1. monoclinic zirconium oxide (P2₁/c, no. 14), substitutional La impurity at the Zr site neighboring a substitutional Nb impurity at the Zr site, charge -1, spin 1/2, about C1 symmetry, nucleus: Nb with 7 O at 1.98 to 2.29 Å, part of the defect and with the most spin: DD-PBE0 on HSE06 geometries (remark: not checked against measurements) C_Q(⁹³Nb) -114 MHz